With scalar-relativistic r²SCAN, we obtain for a free pair of neutral neon and bismuth atoms (lowest-energy electronic solution found, interaction potential in units of the bare nucleus–nucleus Coulomb energy) (remark: not checked against measurements; lacks spin-orbit coupling, which matters here) a screening function (1.5 Å apart) of 0.00168, a screening function (1.6 Å apart) of 0.00123, a screening function (1.8 Å apart) of 0.000719, a screening function (2 Å apart) of 0.000469, a screening function (2.2 Å apart) of 0.000278 and a screening function (2.4 Å apart) of 0.000163.
With RPBE//rev-vdW-DF2, we obtain for SiHI2 adsorbed on Si-terminated CoSi2(111) precovered with 16.1 Si per nm² (1.12 nm² cell) (remark: the same calculation in rev-vdW-DF2 missed its lab check on clean surfaces; an adsorbed state may be short-lived) a change in adsorption energy from the clean surface (positive if weaker) of 0.22 eV.
Calculations on a free pair of neutral fluorine and bromine atoms (lowest-energy electronic solution found, head-on encounter, energy as E<sub>CM</sub>) with scalar-relativistic LDA (remark: not checked against measurements) yield a distance of closest approach (at 1 eV) of 1.346 Å, a distance of closest approach (at 3 eV) of 1.298 Å, a distance of closest approach (at 10 eV) of 1.190 Å, a distance of closest approach (at 30 eV) of 1.040 Å, a distance of closest approach (at 100 eV) of 0.841 Å and a distance of closest approach (at 300 eV) of 0.641 Å.
With r²SCAN on r²SCAN+rVV10 geometries, we obtain for a free-standing ZrO<sub>2</sub> slab (parent phase: polar orthorhombic Pca21, orientation: (001), cation layers: 6) (polarization along c, per 27 Å² cell: 2 H<sub>2</sub>O on each side, 1 H⁺ removed from the positive side and added to the negative side) (remark: not checked against measurements; rough, as the bare film leaves this phase) an energy change from the bare film (per cell, taking up H2O, negative if favorable) of -6.067 eV.
With transition-state theory on r²SCAN+rVV10, we obtain for TiCl4 adsorbed on a full inhibitor layer of aniline (bound by aniline → C6H6N* + ½ H2; 4.5 per nm²), less one molecule per cell, on pristine TiN(100) (1.78 nm² surface unit cell) (remark: not checked against measurements; with estimated vibrations) a Arrhenius activation energy of molecular desorption (250 °C) of 2.68 eV, a log10 of the prefactor of molecular desorption in s⁻¹ (250 °C) of 18.2, a log10 of the rate constant of molecular desorption in s⁻¹ (150 °C) of -13.8, a log10 of the rate constant of molecular desorption in s⁻¹ (250 °C) of -7.6 and a log10 of the rate constant of molecular desorption in s⁻¹ (350 °C) of -3.5.
Calculations on an O atom (bonded to 3 Hf at 2.06 to 2.15 Å; 4.6 Å into the monoclinic HfO2(010) from the electrode's outer plane) in a stack of monoclinic HfO2(010) between W(110) electrodes with 5.6 more O per nm² with r²SCAN ΔSCF (remark: atoms' shifts narrowly missed their lab check; one small model of the interface; the oxide's binding energies are probably too high) yield a core-level O 1s binding energy (from the Fermi level, calibrated to one measured line) of 530.81 eV.
Calculations on Ti<sub>i</sub> in sapphire (alumina) (optimal growth conditions for doping, Ti at -0.5 eV on a chemical-potential scale where the pure element is 0) with r²SCAN with HSE06 band edges (remark: a lower state may be missing; not checked against measurements) yield a formation energy with Fermi level at valence band top (charge +2) of -2.62 eV, a formation energy with Fermi level at valence band top (charge +1) of 3.06 eV and a formation energy with Fermi level at valence band top (charge 0) of 10.06 eV.
With rev-vdW-DF2, we obtain for the reaction SiHCl* → SiCl* + H* on Ru/Si-terminated CsCl-type RuSi(110) a Si-H distance in the transition state (breaking bond) of 3.38 Å, a magnitude of the transition state's imaginary frequency (rigid slab) of 464 cm-1, a net Bader charge on the adsorbate in the transition state of 0.30 e and a zero-point correction to the forward barrier of -0.09 eV.
With PBEsol ΔSCF on r²SCAN geometries, we obtain for an Ag<sub>Zn</sub>-Zn<sub>i</sub> pair in B4 zinc oxide (charge +1, atom: Zn with 4 O at 1.88 to 2.07 Å, 1 Ag at 2.40 Å and 3 Zn at 2.61 to 2.70 Å, part of the defect) (remark: such values missed their lab check, which had only other elements) a core-level Zn 2p binding-energy shift (relative to the perfect crystal) of 1.03 eV.
Calculations on defect complex V_O + 2 F near the heterointerface of an amorphous Al<sub>2</sub>O<sub>3</sub> film on amorphous InGaZnO<sub>4</sub> (1.6 Å deep in a-InGaZnO<sub>4</sub>, measured from interface 2) with DFT-HSE06 (remark: one site in one model; includes a wider rearrangement of the stack; a lower structure may be missing; not checked against measurements) yield a passivation reaction energy (negative if exothermic) exchanging atoms with F2 molecules (Fermi level at mid-gap of amorphous InGaZnO4) of -4.15 eV and a passivation reaction energy (negative if exothermic) from 2 HF, releasing H2 (Fermi level at mid-gap of amorphous InGaZnO4) of 1.66 eV.
Calculations on I loss from C<sub>2</sub>F<sub>3</sub>I⁺ to give C<sub>2</sub>F<sub>3</sub>⁺ in the gas phase (parent molecule: trifluoroiodoethylene) with ωB97M-V//ωB97X-D3(BJ) (remark: not checked against measurements; a ground state's spin is unsure) yield a dissociation energy at 0 K of 3.55 eV.
With DFT-r2SCAN, we obtain for an In atom (bonded to 6 O; 3.53 Å from the defect) at interstitial H (charge +1; as a hydroxyl; nearest metals In at 2.5 Å, In at 2.6 Å, Zn at 2.8 Å, In at 3.1 Å and Ga at 3.3 Å) in a-In–Ga–Zn–O with cation ratio In:Ga:Zn = 10:1:1 (remark: such values missed their lab check, which had only other elements; a learned potential made the glass) a quadrupole coupling C_Q of ¹¹⁵In of -226 MHz and a field-gradient asymmetry η of 0.75.